Calculated properties

cadmium hexafluorozirconate (space group R-3) by r²SCAN → ΔHf -3.45 eV atom⁻¹
FeB-type titanium monoboride, +2.4% biaxial strain in the (010) plane by PBEsol+DMFT → maximum PM-phase persistent d-shell moment 0.114 μB, largest instantaneous d-shell magnetic moment 1.576 μB, quasiparticle mass renormalisation 1.149